DFT results

| compound | symmetry | theory | Vzz(Rh) [×10²¹ V/m²] | (Vxx − Vyy)/Vzz at the Rh site | Vzz(Cu) [×10²¹ V/m²] | (Vxx − Vyy)/Vzz at the Cu site | absolute value of the nuclear quadrupole coupling constant of copper [MHz] | highest Cu NQR frequency [MHz] |
|---|---|---|---|---|---|---|---|---|
| Y3Mg3RhPtCu | P-6 | r2SCAN | 7.97 | 0.00 | 1.01 | 0.00 | 5.36 | 2.68 |